First-principles data

| Compound | Symmetry | System | Functional | Result |
|---|---|---|---|---|
| NaAg₃Li₄S₄ | P4̄3m, No. 215 | - | HSE06@PBE | computed direct gap Eg,dir 2.102 eV |
| HfSiC₂ | P6₃mc, No. 186 | - | AM05 | volume 13.0 Å³/atom |
| Sr4Hf3O10 | I4/mmm | - | GGA-PBE | C33 265.3 GPa; C44 68.16 GPa; ν (Hill average) 0.253; isotropic aggregate VP 6.017 km/s; shear sound speed (polycrystalline) 3.460 km/s; Debye temperature from elastic constants 465.8 K |
| ordered Ta₀.₅Nb₀.₅N | P6̄m2, No. 187 | -1% (0001) biaxial strain | DFT-LDA | density of states within about 0.2 eV of the Fermi energy 0.190 states/eV per atom; average Fermi velocity 4.163 10⁵ m/s |